First-principles data

Crystal	Space group	Method	Result
CaYRh4Ge4	P4/mmm, tetragonal	DFT-r2SCAN	rhodium electric field gradient (V_zz) -1.33 ×10²¹ V/m²; η of the EFG at Rh 0.34
BeZnSn2As4	I-4	DFT-r2SCAN	ratio of bulk modulus to shear modulus 1.60; longitudinal wave speed c_L 4.72 km s⁻¹; shear sound velocity 2.76 km s⁻¹; Debye-averaged speed of sound 3.06 km s⁻¹; Debye temperature θ_D 317 K; minimal lattice thermal conductivity (k_min) 0.69 W m⁻¹ K⁻¹